r²SCAN gives K$_2$CdGe$_2$O$_6$ in C222$_1$ an electric field gradient V$_{zz}$ at K of 2.78 ×10²¹ V/m², a (V$_{xx}$ − V$_{yy}$)/V$_{zz}$ at the K site of 0.93, an unsigned quadrupole coupling constant (QCC) of K of 4.05 MHz, a maximum potassium nuclear quadrupole resonance (NQR) frequency of 2.30 MHz, an electric field gradient V$_{zz}$ at Cd of 8.13 ×10²¹ V/m² and a (V$_{xx}$ − V$_{yy}$)/V$_{zz}$ at the Cd site of 0.04.